Li2RuIn (F-43m) by BEEF-vdW → average DOS within approximately ±0.2 eV of the Fermi level 0.554 states/eV per atom, mean magnitude of the group velocity on the Fermi surface 4.127 10⁵ m/s, polycrystalline shear modulus in the Voigt-Reuss-Hill approximation 24.73 GPa, aggregate Young's modulus Y (VRH) 66.52 GPa, elastic tensor component C11 83.35 GPa, elastic tensor component C12 65.63 GPa
MoAg8 (I4/mmm) by PBEsol → average DOS within approximately ±0.2 eV of the Fermi level 0.600 states/eV per atom, electron spin polarization in an energy window around EF -12.55 %, polycrystalline shear modulus in the Voigt-Reuss-Hill approximation 30.16 GPa, aggregate Young's modulus Y (VRH) 83.22 GPa, elastic tensor component C11 172.1 GPa, elastic tensor component C12 73.05 GPa
PbSi3Ge4 (Pm) by PBEsol → average DOS within approximately ±0.2 eV of the Fermi level 0.042 states/eV per atom
Mg3Al (Pm-3m) by r²SCAN → average DOS within approximately ±0.2 eV of the Fermi level 0.379 states/eV per atom, Drude ħω_p (rms average over x, y and z) 7.860 eV, directionally averaged resistivity–mean free path product 9.285 10⁻¹⁶ Ω m²
Ti3Ir2Ga3 (P-62m) by HSE06 → average DOS within approximately ±0.2 eV of the Fermi level 0.181 states/eV per atom, polycrystalline shear modulus in the Voigt-Reuss-Hill approximation 81.62 GPa, aggregate Young's modulus Y (VRH) 210.7 GPa, elastic tensor component C11 262.0 GPa, elastic tensor component C12 150.5 GPa, elastic tensor component C13 91.85 GPa
SrHgSn (P63mc), +1% [0001] uniaxial strain by HSE06 → average DOS within approximately ±0.2 eV of the Fermi level 0.090 states/eV per atom, elastic strain energy 0.231 meV atom⁻¹, applied uniaxial stress (σ > 0 for tension) 0.218 GPa
TiMo2N (P4/nmm) by SCAN → average DOS within approximately ±0.2 eV of the Fermi level 0.559 states/eV per atom
Ga2AlPSb2 (P3m1), -1% biaxial strain in the (10-10) plane by PBEsol → average DOS within approximately ±0.2 eV of the Fermi level 0.045 states/eV per atom, elastic strain energy 1.923 meV atom⁻¹, avg. in-plane stress (+ = tension) -1.215 GPa
HfCo3B (Pm-3m) by r²SCAN → average DOS within approximately ±0.2 eV of the Fermi level 0.335 states/eV per atom
MgCdPt2In2 (P-4m2), +1% (001) biaxial strain by LDA → average DOS within approximately ±0.2 eV of the Fermi level 0.412 states/eV per atom
Pd4Mo (R-3m), on the lattice of Ta4Mo by HSE06 → average DOS within approximately ±0.2 eV of the Fermi level 0.551 states/eV per atom
Y4PAsBiSb (P2/m) by HSE06 → average DOS within approximately ±0.2 eV of the Fermi level 0.092 states/eV per atom, polycrystalline shear modulus in the Voigt-Reuss-Hill approximation 46.25 GPa, aggregate Young's modulus Y (VRH) 114.3 GPa, Hill-averaged Poisson ratio 0.235, aggregate compressional wave velocity VP 4.669 km/s, aggregate shear-wave velocity VS 2.747 km/s